MACE-MPA-0 (machine-learned potential) predicts that neutral oxygen at an interstitial site in LaAu7Zn5 in C2 (relative to the pure elements, supercell of 26 atoms) (remark: doubtful) has an E_f of -1.84 eV.
LDA predicts that a neutral vacancy on the cobalt sublattice (site 2 of 2) in Sc5Co2Au in Fmmm (relative to the pure elements, supercell of 32 atoms) (remark: doubtful: it includes the strain energy of another functional's geometry) has an E_f of 1.63 eV.
MS0 predicts that neutral phosphorus on the germanium site in a sheet of germanium phosphide (phosphorus-rich, 48 atoms/cell) (remark: doubtful: it includes the strain energy of another functional's geometry) has an E_f of 1.31 eV.
r2SCAN+D3(BJ) predicts that a neutral Pt vacancy (site 2 of 5) in TaVPt14 in P4/mmm (32-atom cell, from the pure elements) (remark: doubtful: it includes the strain energy of another functional's geometry) has an E_f of 0.97 eV.